Formula, Symmetry, Theory, Net magnetic moment [μB/atom]
Nb3Al2C, No. 213, r²SCAN, 0.00
MnNiAs, No. 62, r²SCAN, 1.33
Ni2PtGa, No. 123, r²SCAN, 0.24
CaTi2Rh3, No. 123, r²SCAN, 0.00
KAlH2, Cmcm, r²SCAN, 0.00
MnTa3Se8, Imm2, r2SCAN+rVV10, 0.11
paramelaconite (Cu4O3), -, r²SCAN, 0.00
MgPt2Ge, Pnma, r2SCAN+rVV10, 0.00